Computed values

ωB97M-V/SMD//B3LYP-D4 run on Si-O bond breaking by H2O in the water-solvated Si(OH)2F-OSi(OH)3 cluster model of SiO2, model with 2 extra explicit waters, reacting associatively in pure water (remark: this method missed its lab check) finished: relative electronic energy of intermediate 3 (adduct, separated reactants as zero) = -18.1 kJ mol⁻¹, TS4 electronic energy relative to infinitely separated reactants (Si-O bond scission) = -15.8 kJ mol⁻¹, product complex (PC) electronic energy relative to infinitely separated reactants = -47.7 kJ mol⁻¹